Simulation summary

Sc3BaO5 [Cmcm], (110)-oriented surface
functional: r2SCAN meta-GGA
E_vac − EF: 2.5 eV

Y5GaTe5 [C2/m], (101) surface
functional: r2SCAN+rVV10
E_vac − EF: 3.9 eV

Nb5Ti2Rb2O10 [I4/mmm], (001)-oriented surface
functional: r2SCAN meta-GGA
E_vac − EF: 1.6 eV

Zr8N9 [P-3m1], (0001)-oriented surface
functional: r2SCAN meta-GGA
E_vac − EF: 5.6 eV

Be3W2Si [R-3m], (11-20)-oriented surface
functional: r2SCAN meta-GGA
E_vac − EF: 4.8 eV

Au2Mg [I4/mmm], (211)-oriented surface
functional: r2SCAN meta-GGA
E_vac − EF: 4.1 eV

Sc4Al2N3 [P-3m1], (0001) surface
functional: r2SCAN meta-GGA
E_vac − EF: 4.5 eV

Ir2Mn [Cmcm], (001)-oriented surface
functional: r2SCAN meta-GGA
E_vac − EF: 5.1 eV

Ta2N3 [P-4m2], (100) surface
functional: r2SCAN meta-GGA
E_vac − EF: 3.5 eV

HgAgPd4Y [Cmmm], (010)-oriented surface
functional: r2SCAN meta-GGA
E_vac − EF: 4.2 eV

ZrHf2Sc2Si3 [Cmcm], (001)-oriented surface
functional: r2SCAN meta-GGA
E_vac − EF: 3.1 eV

Zr3Ag2Al [P4/mmm], (110) surface
functional: r2SCAN meta-GGA
E_vac − EF: 3.7 eV